Computed values

PBEsol gives TiMoN (No. 156) an elastic Debye temperature θD of 616.7 K.
PBE predicts that Ga2Al2N3As (No. 156) (+1% uniaxial strain along [11-20]) has a unit-cell edge length a of 3.324 Å, a cell length c of 11.36 Å, a volumetric mass density of 4.713 g cm⁻³, an average nearest-neighbor distance ⟨dNN⟩ of 2.014 Å, a shortest Ga–neighbor distance in the first coordination shell of 1.988 Å and a first-shell Ga bond distance (max.) of 2.017 Å.
rev-vdW-DF2 predicts that ZrSeTe (No. 156) has a DOS within ~0.2 eV of EF of 0.230 states/eV per atom and a mean magnitude of the group velocity on the Fermi surface of 3.919 10⁵ m/s.
PBE predicts that cubic perovskite BaCrO3 (Pm-3m) (remark: not the ground state) has a total magnetic moment per atom of 0.40 μB/atom.